First-principles data

When Ge3Si5 (space group Pm) is calculated with PBEsol (remark: doubtful), the electron band mass is 0.27 mₑ. When HfSiO4 (space group F-43m) is calculated with PBEsol, the electron band mass is 0.65 mₑ. We ran optB88-vdW on Mo2STe3 (space group Imm2) ((010) biaxial strain, ε = +1%) (remark: doubtful: the gap is so narrow that the bands may be inverted) and found that its electron band mass is 0.66 mₑ. In experiments on unstrained Ru2Si3 (orthorhombic, Pbcn), the electron mass is 3.9 m_e (derived from temperature dependence of transport, Hall mobility and Seebeck). We ran PBEsol on tetragonal Ru2Si3 (space group P-4c2) ((001) biaxial strain, ε = -0.75%) and found that its electron band mass is 1.36 mₑ. When GaAl3O6 (space group Cm) is calculated with GLLB-SC, the electron band mass is 0.41 mₑ. We ran GLLB-SC on Mg2Cd3Hg3Se8 (space group P222) and found that its electron band mass is 0.10 mₑ. In experiments on unstrained AlAs (F-43m), the electron mass is 0.35 m_e (density-of-states, approximate). We ran r2SCAN on zincblende AlAs (space group F-43m) ((110) biaxial strain, ε = +1.6%) (remark: doubtful) and found that its electron band mass is 0.32 mₑ. When GeHf2N4 (space group Pm) is calculated with PBEsol, the electron band mass is 0.40 mₑ. We ran PBE+D3(BJ) on LiAlBr4 (space group P-4m2) and found that its electron band mass is 0.22 mₑ. We ran PBE+D3(BJ) on B2NP (space group P-6m2) (at a pressure of 2 GPa) and found that its electron band mass is 0.10 mₑ. When Sn3ZrS4Se4 (space group P-3m1) is calculated with vdW-DF, the electron band mass is 0.50 mₑ. When NbVO5 (space group Cm) (-0.8% biaxial strain in the (001) plane) is calculated with PBEsol, the electron band mass is 1.30 mₑ. When BaSnZr2O6 (space group Amm2) is calculated with RPBE, the electron band mass is 0.73 mₑ. When InGaAl2O6 (space group Cm) (uniaxially strained by -3% along [100]) is calculated with PBE, the electron band mass is 0.27 mₑ. We ran revTPSS on Hf2ZrTiO8 (space group I-42m) (uniaxially strained by +2% along [110]) (remark: doubtful) and found that its electron band mass is 2.46 mₑ. We ran r2SCAN on Ba3ZrTi2O9 (space group P4/mmm) and found that its electron band mass is 0.71 mₑ. When Al6P5As (space group P3m1) (at a pressure of 3 GPa) is calculated with rSCAN, the electron band mass is 0.32 mₑ. When Ga2AlP3 (space group Cmc21) is calculated with revPBE (remark: doubtful), the electron band mass is 0.33 mₑ. When ferroelectric orthorhombic HfO2 is calculated with PBE, the electron band mass is 1.89 mₑ. When Ca2BiTaO6 (space group I4/m) is calculated with LDA, the electron band mass is 0.68 mₑ. When Hf3N2O3 (space group Cmcm) (-2.25% [100] uniaxial strain, lateral dimensions fixed) is calculated with vdW-DF-cx, the electron band mass is 0.82 mₑ. We ran PBE on RbTlBi2O4 (space group C2) (+2% uniaxial strain along [100]) (remark: doubtful: the k-points may have missed a band edge, or a crossing of bands) and found that its electron band mass is 0.66 mₑ. When YLuAl2O6 (space group P21/c) is calculated with LAK, the electron band mass is 0.43 mₑ. When HgMgSeTe (space group R3m) is calculated with TPSS, the electron band mass is 0.05 mₑ.